Computed values

Formula, Symmetry, Method, Computed lowest direct band-gap energy E_dir [eV]
ordered Mg0.75Zn0.25O, "P4/mmm, #123", optB86b-vdW, 3.525